Calculated properties

crystal	symmetry	system	functional	density of states within about 0.4 eV of the Fermi level [states/eV per atom]
V2AlC MAX phase	P63/mmc	vanadium-site chromium, site fraction 1/16	optB86b-vdW	0.579